Within DD-PBE0 on r2SCAN geometries, an W atom dissolved interstitially in amorphous Zr2Al2O7 (charge state +1, EF at midgap, averaged over the lowest-energy site of each cell) (remark: not checked against measurements; a learned potential made the glass) is found to have a solution energy (against a free W atom) of -4.29 eV.

Substitutional Ca on the Si site (Ca_Si) in Pd2Si (dipalladium silicide) (P-62m) (most stable of the symmetry-inequivalent sites, chemical-potential limits from the pure elements or the onset of spontaneous vacancies, other compounds neglected) was studied in PBEsol on r2SCAN geometries (remark: not checked against measurements), where its solution energy (Pd-rich, Ca from bulk Ca) equals -0.95 eV and its solution energy (Si-rich, Ca from bulk Ca) equals 1.35 eV.

Within RPBE on r2SCAN geometries, Zn on B's site in ZrB2 (P6/mmm) (remark: not checked against measurements; may not be converged with the cell's size) is found to have a solution energy (against bulk Zn and bulk B) of 2.97 eV.

Within DFT (r2SCAN), an extra Ir atom in amorphous Zr2Al2O7 (charge 0, mean over cells' lowest sites) (remark: not checked against measurements; a learned potential made the glass) is found to have a solution energy (against bulk Ir) of 4.14 eV and a solution energy (against a free Ir atom) of -2.96 eV.

Within PBEsol on r2SCAN geometries, a Ti interstitial (Ti_i) in WC (tungsten monocarbide) (P-6m2) (remark: not checked against measurements) is found to have a solution energy (against bulk Ti) of 9.19 eV.

Substitutional Y on the Zr site (Y_Zr) in ZrSi2 (zirconium disilicide) (Cmcm) (chemical-potential range limited by precipitation of the pure elements or by vacancies forming spontaneously, without other compounds as competing phases) was studied in DFT (r2SCAN) (remark: not checked against measurements), where its solution energy (Zr-rich, Y from bulk Y) equals 0.05 eV and its solution energy (Si-rich, Y from bulk Y) equals -1.53 eV.

One NH3 molecule in amorphous GeSe2 (at one cell's lowest site, centred 1.65 Å from the nearest atom of the undisturbed glass, closest contact N to Ge 2.00 Å) was studied in r2SCAN+rVV10 (remark: not checked against measurements; a learned potential made the glass; bonds of the glass change), where its solution energy (from the free gas, negative if bound) equals -0.61 eV and its zero-point correction to the solution energy equals 0.12 eV.

Within r2SCAN+rVV10 on rescaled r2SCAN geometries, Ar trapped at a vacancy of Si in CoSi2 (Fm-3m) (Ar next to 4 Co and 6 Si, including the vacancy's formation, Ar taken from Ar gas, removed Si referred to the pure element) (remark: not checked against measurements) is found to have a solution energy (without zero-point energy) of 7.68 eV and a solution energy (with zero-point energy from r2SCAN) of 7.71 eV.

Substitutional Bi on the N site (Bi_N) in VN (vanadium(III) nitride) (P-6m2) was studied in optB86b-vdW on r2SCAN geometries (remark: not checked against measurements), where its solution energy (against bulk Bi and N2) equals 13.96 eV.

Substitutional Fe on the Ni site (Fe_Ni) in Al3Ni2 (P-3m1) was studied in DFT (r2SCAN) (remark: not checked against measurements), where its solution energy (against bulk Fe and bulk Ni) equals 1.60 eV.

Within RPBE on r2SCAN geometries, substitutional Os on the N site (Os_N) in N5Ta4 (I4/m) (most stable of the symmetry-inequivalent sites, chemical-potential limits from the pure elements or the onset of spontaneous vacancies, other compounds neglected) (remark: not checked against measurements) is found to have a solution energy (Ta-rich, Os from bulk Os) of 2.99 eV and a solution energy (N-rich, Os from bulk Os) of 4.40 eV.

One H2 molecule in non-crystalline GeSe (lowest-energy interstitial site of one cell, centre 2.36 Å from the nearest pristine host atom, shortest contact with the host H···Se 2.84 Å) was studied in rev-vdW-DF2 on r2SCAN+rVV10 geometries (remark: not checked against measurements; a learned potential made the glass; bonds of the glass change), where its solution energy (from the free gas, negative if bound) equals 0.19 eV.

an W atom dissolved interstitially in amorphous HfAl2O5 (q = 0, average of the lowest-energy sites of the cells) was studied in PBEsol on r2SCAN geometries (remark: not checked against measurements; a learned potential made the glass; the glass settled further in some cells), where its solution energy (against bulk W) equals 4.68 eV and its solution energy (against a free W atom) equals -4.47 eV.

Interstitial S in MoN (Pnma) (most stable site, S taken from H2S with release of H2) was studied in r2SCAN+rVV10 on rescaled r2SCAN geometries (remark: not checked against measurements; the defect's cell may have distorted, which slightly raises its energy; the small cell strains the interstitial, raising its energy), where its solution energy (without zero-point energy) equals 4.18 eV and its solution energy (with zero-point energy from r2SCAN) equals 4.13 eV.

Within DFT (r2SCAN), substitutional Ni on the Al site (Ni_Al) in AlMo3 (Pm-3n) (remark: not checked against measurements) is found to have a solution energy (against bulk Ni and bulk Al) of 1.31 eV.

Substitutional Ir on the Ti site (Ir_Ti) in TiSi2 (titanium disilicide) (Fddd) was studied in PBEsol on r2SCAN geometries (remark: not checked against measurements), where its solution energy (against bulk Ir and bulk Ti) equals 0.70 eV.